First-principles data

Calculations on Pt1 Rh1 W1 [No. 129] with GAM yield a density of states within about 0.2 eV of the Fermi level of 1.280 states/eV per atom.
Calculations on La1 Sn2 Y1 [No. 123] with PET-OMat-S (machine-learned potential) yield a volume of 28.7 Å³/atom.
Calculations on Na3LuBr6 [R3] with PET-MAD-S 1.6+D3(BJ) (machine-learned potential) yield an energy of formation of -2.09 eV/atom.
With optB88-vdW, we obtain for Cs2MgGeCl6 [Fm-3m] a theoretical smallest direct gap of 3.499 eV.
With HSE12s, we obtain for Li4 S4 Ti1 [No. 121] a volume of 20.4 Å³/atom.
Calculations on Ir2In2B [Immm] (at 3 GPa) with WC yield a density of states within about 0.2 eV of the Fermi level of 0.318 states/eV per atom.
Experiment gives unstrained SiC (β (cubic, diamond-type), F-43m) a band gap of 2.2 eV. Calculations on 3C-SiC [F-43m] (+0.5% biaxial strain in the (111) plane) with HSE06 yield a theoretical band gap of 2.28 eV.
Calculations on Rh5 Zn1 [No. 123] (+2.4% (001) biaxial strain) with r2SCAN yield a strain normal to the (001) plane of -2.905 %.
With PBEsol+DMFT, we obtain for Co1 Mn2 Zn1 [No. 99] (under 5 GPa pressure) a largest lasting moment of a d shell in the paramagnet of 3.269 μB and a largest instantaneous moment of a d shell of 3.473 μB.
Calculations on Cl2 I1 Na1 [No. 194] with r²SCAN+SOC yield an energy of formation of -1.19 eV/atom.
With DD-r²SCANH+SOC, we obtain for Ba3 Ga3 Ge2 O14 Sb1 [No. 150] a theoretical band gap of 6.57 eV.
Calculations on Ba1 K2 O7 Ta2 [No. 139] (under 16 GPa pressure) with HSE06 yield a lowest optical phonon at the zone centre (negative if imaginary) of 76.77 cm⁻¹.
Calculations on double perovskite La$_2$FeCoO$_6$ [No. 148] with r²SCAN+rVV10 yield a net moment of 0.50 μB/atom.
With HSE06, we obtain for Hf1 O4 Sn1 [No. 119] a theoretical band gap of 4.88 eV.
With TM, we obtain for Cu1 Pd2 Sn1 [No. 139] ((010)-plane biaxial strain: -4.5%, cell clamped out of plane) a density of states within about 0.2 eV of the Fermi level of 0.355 states/eV per atom, a mean Fermi velocity of 8.264 10⁵ m/s, an energy relative to the unstrained cell of 86.70 meV/atom and a mean in-plane stress, positive in tension of -22.39 GPa.
Calculations on TiMo2Cu [F-43m] with r2SCAN (remark: doubtful) yield a phonon-limited resistivity at 300 K of 57.7 μΩ cm.
With HSE06, we obtain for Br2 F2 K1 Rb1 [No. 63] a theoretical smallest direct gap of 3.485 eV.
With AM05, we obtain for Cr2Ir [Fd-3m] a volume of 11.9 Å³/atom.
Calculations on Al5 Co1 Pt1 [No. 8] (using the CoNiAl$_5$ cell parameters) with r2SCAN yield an electron-phonon coupling constant λ of 0.276 and an electrons' mean free path at 300 K of 13.19 nm.
Calculations on Ir1 Rh3 [No. 187] with PBEsol yield a volume of 13.7 Å³/atom.
Calculations on Cu3 La1 Lu1 Sc1 [No. 139] with PBEsol yield an energy of formation of -0.19 eV/atom.
Calculations on ordered PtS$_{1.5}$Te$_{0.5}$ [No. 156] (-1.5% (0001) biaxial strain) with HSE06+D3(BJ) (remark: doubtful: it relaxed to a cell whose proportions differ from the given one's by over 8%; without LO-TO splitting) yield a top optical phonon of 358 cm-1.
With GFN1-xTB (tight binding), we obtain for In4 N1 P3 [No. 160] a volume of 24.4 Å³/atom.
Calculations on Ag2 Rh3 Sb1 [No. 164] with HSE12s+SOC yield a theoretical band gap of 0.00 eV.
Calculations on ScAl2N3 [I-4m2] with r2SCAN yield a mean electron mass of 0.49 m_e.
With HSE06, we obtain for Ge1 Sn1 Te1 [No. 129] an energy of formation of 0.13 eV/atom.
With vdW-DF2, we obtain for P1 Pd1 Y1 [No. 194] (+3% (0001) biaxial strain) (remark: without LO-TO splitting) a top optical phonon of 220 cm-1.
With PBEsol, we obtain for AgGeSiP3 [P1] a density of states within about 0.4 eV of the Fermi level of 0.148 states/eV per atom.
Calculations on Lu2TaNbSe8 [P2] with LDA (remark: doubtful: it includes the strain energy of another functional's geometry) yield an energy of formation of -1.03 eV/atom.
With HSE06, we obtain for Ca3 F2 N2 Sr1 [No. 166] a mean electron mass of 0.41 m_e.
Calculations on Bi4 Gd4 Pd3 Pt1 [No. 215] with PET-OMat-S (machine-learned potential) yield an energy of formation of -0.92 eV/atom.
With PBEsol, we obtain for Ni1 V1 [No. 221] an energy of formation of 0.02 eV/atom.